Simulation summary

- Cd4HgSeTe4 (100) (space group Imm2, #44), film thickness 9.1 Å: mTASK CBM depth below vacuum 3.26 eV
- PbS2 (space group Pa-3), (110) surface, 9.7 Å film: HSE06 CBM depth below vacuum 2.99 eV
- Ag2S6Sc2Sn (010) (space group C2/m, #12), film thickness 16.7 Å: PBEsol CBM depth below vacuum 4.52 eV
- CaCO3 (space group P-1), (001) surface, 12.5 Å film: r2SCAN CBM depth below vacuum 0.99 eV
- InAl2As3 (space group Cc), (010) surface, 18.5 Å film: r2SCAN CBM depth below vacuum 4.01 eV
- HgZn2O3 (space group Fdd2), (010) surface, 5.1 Å film: r2SCAN CBM depth below vacuum 3.87 eV
- S10SnW4 (space group Cm, #8), two-dimensional crystal, layer count 1: GAM CBM depth below vacuum 5.29 eV
- Ba2Cl2PTl (11-20) (space group P-6m2, #187), film thickness 8.9 Å: LDA CBM depth below vacuum 2.73 eV
- Ca2MnO4 (010) (space group Pbam, #55), film thickness 9.2 Å: PBEsol CBM depth below vacuum 2.92 eV
- Au2Se4SnSr (010) (space group I222, #23), film thickness 11.8 Å: PBEsol CBM depth below vacuum 4.29 eV
- YMoN3 (space group Ama2), (100) surface, 11.2 Å film: PBEsol CBM depth below vacuum 3.16 eV
- ZnMoF6, Nb substituting for Mo in a sheet, 1 in 4: HSE06 CBM depth below vacuum 5.90 eV